DFT results

tetragonal Rb3AuH6 in I4/mmm, #139
functional: DFT-r2SCAN
mean Rb Bader volume: 30.6 Å^3
mean Au Bader volume: 31.8 Å^3
mean H Bader volume: 13.2 Å^3

trigonal Sr3Fe2TiO9 in P-3m1, #164
functional: r2SCAN+U
mean Sr Bader volume: 15.2 Å^3
mean Fe Bader volume: 6.7 Å^3
mean Ti Bader volume: 6.6 Å^3
mean O Bader volume: 12.0 Å^3

hexagonal Sc3Ni2PdGa3 in P-62m, #189
functional: DFT-r2SCAN
mean Sc Bader volume: 10.9 Å^3
mean Ni Bader volume: 18.9 Å^3
mean Pd Bader volume: 20.1 Å^3
mean Ga Bader volume: 17.9 Å^3

tetragonal Sr2IrPd3Ga4 in P-4m2, #115
functional: DFT-r2SCAN
mean Sr Bader volume: 18.1 Å^3
mean Ir Bader volume: 24.5 Å^3
mean Pd Bader volume: 23.1 Å^3
mean Ga Bader volume: 16.5 Å^3

monoclinic NaGeH in P21/m, #11
functional: DFT-r2SCAN
mean Na Bader volume: 10.2 Å^3
mean Ge Bader volume: 32.3 Å^3
mean H Bader volume: 10.1 Å^3

triclinic BOS in P1, #1
functional: r2SCAN+rVV10
mean B Bader volume: 2.4 Å^3
mean O Bader volume: 16.3 Å^3
mean S Bader volume: 25.4 Å^3

Eu2Pt2In in C2/c
functional: DFT-r2SCAN
mean Eu Bader volume: 20.3 Å^3
mean Pt Bader volume: 27.0 Å^3
mean In Bader volume: 24.4 Å^3

monoclinic C6H8Cl2O4Pb2 in P21/c, #14
functional: r2SCAN+rVV10
mean Pb Bader volume: 21.7 Å^3
mean H Bader volume: 5.8 Å^3
mean C Bader volume: 6.9 Å^3
mean O Bader volume: 14.6 Å^3
mean Cl Bader volume: 27.8 Å^3

tetragonal PuBrF in P4/nmm, #129
functional: r2SCAN+U
mean Pu Bader volume: 21.9 Å^3
mean Br Bader volume: 30.6 Å^3
mean F Bader volume: 12.5 Å^3

triclinic NiV2O6
functional: r2SCAN+U
mean Ni Bader volume: 8.4 Å^3
mean V Bader volume: 6.9 Å^3
mean O Bader volume: 12.6 Å^3

SrRhZnSi2 in I-4m2
functional: DFT-r2SCAN
mean Sr Bader volume: 17.1 Å^3
mean Rh Bader volume: 21.2 Å^3
mean Zn Bader volume: 14.5 Å^3
mean Si Bader volume: 18.7 Å^3

monoclinic Hf2Zn2Ga in C2/m, #12
functional: DFT-r2SCAN
mean Hf Bader volume: 16.2 Å^3
mean Zn Bader volume: 17.7 Å^3
mean Ga Bader volume: 18.6 Å^3

TbGa2 in P6/mmm
functional: DFT-r2SCAN
mean Tb Bader volume: 18.6 Å^3
mean Ga Bader volume: 21.9 Å^3

tetragonal LaNi4Sn2 in I4/mcm, #140
functional: DFT-r2SCAN
mean La Bader volume: 22.0 Å^3
mean Ni Bader volume: 13.7 Å^3
mean Sn Bader volume: 20.1 Å^3

monoclinic C10H7F3N2O2 in P21, #4
functional: r2SCAN+rVV10
mean C Bader volume: 9.5 Å^3
mean H Bader volume: 6.2 Å^3
mean O Bader volume: 16.1 Å^3
mean N Bader volume: 13.7 Å^3
mean F Bader volume: 15.1 Å^3

orthorhombic C16H8S3 in Pmn21, #31
functional: r2SCAN+rVV10
mean C Bader volume: 10.7 Å^3
mean H Bader volume: 6.4 Å^3
mean S Bader volume: 24.6 Å^3

hexagonal NdPtSn in P-62m, #189
functional: DFT-r2SCAN
mean Nd Bader volume: 19.4 Å^3
mean Pt Bader volume: 26.6 Å^3
mean Sn Bader volume: 23.0 Å^3

tetragonal Ti2W in I4/mmm, #139
functional: DFT-r2SCAN
mean Ti Bader volume: 12.2 Å^3
mean W Bader volume: 25.5 Å^3

tetragonal NbCoRu2 in P4/mmm, #123
functional: DFT-r2SCAN
mean Nb Bader volume: 12.0 Å^3
mean Co Bader volume: 11.7 Å^3
mean Ru Bader volume: 15.7 Å^3

monoclinic C8H8N2Br2 in C2/m, #12
functional: r2SCAN+rVV10
mean C Bader volume: 7.9 Å^3
mean H Bader volume: 6.0 Å^3
mean N Bader volume: 21.6 Å^3
mean Br Bader volume: 33.1 Å^3

rhombohedral AuSbAs2 in R3m, #160
functional: DFT-r2SCAN
mean Au Bader volume: 22.5 Å^3
mean Sb Bader volume: 22.7 Å^3
mean As Bader volume: 20.4 Å^3

tetragonal LiCuIn2Se4 in I-4, #82
functional: r2SCAN+rVV10
mean Li Bader volume: 3.7 Å^3
mean Cu Bader volume: 15.6 Å^3
mean In Bader volume: 21.1 Å^3
mean Se Bader volume: 34.5 Å^3

CrZrVO6 in P42nm
functional: r2SCAN+U
mean Cr Bader volume: 7.7 Å^3
mean Zr Bader volume: 10.0 Å^3
mean V Bader volume: 6.2 Å^3
mean O Bader volume: 12.2 Å^3

monoclinic Tl3BiSc2S6 in C2/m, #12
functional: DFT-r2SCAN
mean Tl Bader volume: 28.9 Å^3
mean Bi Bader volume: 21.4 Å^3
mean Sc Bader volume: 10.4 Å^3
mean S Bader volume: 27.8 Å^3